compound, functional, computed band gap [eV], observed
corundum-type indium sulfide, GLLB-SC, 1.59, "In2S3 (β, I41/amd): band gap 2.1 eV (indirect)"